First-principles data

Q: What does r2SCAN give for Ga2Al4As5P in P3m1?
A: The formation energy is -0.58 eV/atom.

Q: What does PBEsol give for Li2Ba2BiSb in Imma (+2% biaxial strain in the (001) plane)?
A: The energy relative to the unstrained cell is 4.225 meV/atom and the mean in-plane stress, positive in tension is 1.155 GPa.

Task: estimate the r2SCAN result for Ba2LuBiO6 in P4/mmm (P4/mmm order with 33% unlike pairs).
Answer: density 7.941 g/cm³ and mean distance to the nearest neighbour 2.275 Å

Task: estimate the r2SCAN result for RbHg2InTe4 in I222.
Answer: bulk modulus 14 GPa

Q: What does LDA give for Ni2CuSn in Pmmn?
A: The theoretical band gap is 0.00 eV.

Q: What does optB88-vdW give for PtNb2S6 in P-1 (C2/m order)?
A: The theoretical band gap is 0.00 eV.

Task: estimate the HSE06 result for Ag3AlGa2S6 in P31m (P31m order with 67% unlike pairs).
Answer: lattice constant a 6.155 Å, lattice constant c 6.850 Å, density 5.041 g/cm³ and mean distance to the nearest neighbour 2.421 Å

Q: What does PBEsol give for NbSi2C3 in P3m1 (at 6 GPa)?
A: The density of states within about 0.4 eV of the Fermi level is 0.232 states/eV per atom.

Q: What does r2SCAN give for Ag3BiSe4 in I-42m?
A: The density is 6.227 g/cm³, the mean distance to the nearest neighbour is 2.625 Å, the lattice constant a is 6.106 Å, the lattice constant c is 12.14 Å and the shortest distance from Bi to another atom is 2.713 Å.

Q: What does PBEsol give for Mg5ZnS4Te2 in P3m1?
A: The mean electron effective mass is 0.23 m_e.

Q: What does optB88-vdW give for Fe2Cr3O8 in R3m?
A: The theoretical band gap is 0.00 eV.

Task: estimate the evGW@r²SCAN result for AgFeS2 in I-4.
Answer: theoretical smallest direct gap 2.751 eV